Simulation summary

According to PW91, NbCu (space group P6₃/mmc) has an average Fermi velocity of 2.551 10⁵ m/s.

According to GGA-PBEsol, HfZr3O8 (space group C2/m) has a lattice parameter a of 11.86 Å, a b-axis length of 3.575 Å, a cell parameter along the c axis of 6.191 Å, a density of 7.457 g/cm³, an avg. NN distance r_NN of 2.181 Å and a β (conventional cell) of 100.0 degrees.